{"formula": "trigonal TiSiC₂", "sg": "P3m1, #156", "xc": "PBE", "cell volume per atom [Å³ per atom]": 11.8}